formula & space group & system & theory & calculated E$_{gap}$ [eV] \\
\hline
Mg$_3$ZnSe$_4$ & P4/mmm & - & optB88-vdW & 0.44 \\
MnFeAlAs & P21 & +2% uniaxial strain along [100] & DFT (LDA) & 0.00 \\
CdZnGa4O8 & F-43m & - & PBE0@PBE & 4.34 \\
InAl$_5$Sb$_6$ & C222 & +2.4% uniaxial strain along [100] & HSE06@PBE & 1.58 \\